At the r²SCAN molecular dynamics level, the recoil ejection of F from the surface of TiN(111), with a full layer of F in the places of the next N (individual trajectory of fluorine recoiling perpendicularly outward from 0.02 Å below the slab's highest atom, initial kinetic energy 7.286 eV, 3 F–Ti bonds to the surface, 0 K, 0.93 nm² cell) shows a rise of the F (at 6.41 fs) of 0.54 Å, a rise of the F (at 13.59 fs) of 1.07 Å, a rise of the F (at 20.55 fs) of 1.51 Å, a rise of the F (at 30.39 fs) of 2.05 Å, a rise of the F (at 42.17 fs) of 2.58 Å and a rise of the F (at 53.34 fs) of 3.02 Å.

At the r²SCAN molecular dynamics level, the recoil ejection of F from the surface of F-modified monolayer MoS2 (2.9 F/nm²) (5.591 eV F recoil perpendicular to and away from the surface, outermost site, 1 F–Mo surface bond, cell area 1.40 nm², 0 K, one run) shows a rise of the F (at 7.44 fs) of 0.53 Å, a rise of the F (at 16.35 fs) of 1.06 Å, a rise of the F (at 27.52 fs) of 1.57 Å, a rise of the F (at 41.04 fs) of 2.07 Å and a rise of the F (at 56.3 fs) of 2.56 Å.

At the r²SCAN molecular dynamics level, the recoil ejection of F from the surface of initially bare Al(110), then modified (added F: 13.3 per nm²) (kick along the outward normal to the F atom, which has 1 F-Al bond to the surface and is outermost, 0.90 nm² cell at 0 K, one trajectory after a recoil of 9.392 eV) shows a rise of the F (at 59.7 fs) of 3.55 Å.